Calculated properties

compound; system; method; remark; equilibrium charge state at E_F = E_VBM of monolayer MoS2 [e]; energetically favored charge state for a Fermi energy at the bottom of the conduction band of single-layer MoS2 [e]
near-interface V_S–Cl defect in an a-SiO2/ML MoS2 stack; 1L-MoS2 side of interface 1, defect-interface separation 1.5 Å; r2SCAN+rVV10; "one site in one model; shallow levels aren't counted"; 1; 0.00